Simulation summary

Co4Se7S [R3] was studied in SCAN (remark: doubtful: it includes the strain energy of another functional's geometry), where its E_mix (ref. CoS2 and CoSe2, both Pa-3) equals 26.58 meV per atom.